Computed values

We ran optB88-vdW//rev-vdW-DF2 on MoCl5 on Mo(321) with 10.8 preadsorbed H atoms per nm² (slab cell with a surface area of 1.11 nm²) (remark: the same calculation in rev-vdW-DF2 missed its lab check on clean surfaces; the layer rearranges into a higher form than its reference, and a lower one may exist; it may split as it lands; an adsorbed state may be short-lived) and found that its shift in adsorption energy vs. the clean surface (positive if weaker) is 2.25 eV.